DFT results

WRh3Al2, film, in (101) orientation,, about 11 Å thick ({301} on the underlying tetragonal axes), with Co for the outermost Al / HSE06 / total magnetic moment per atom: 0.23 μB per atom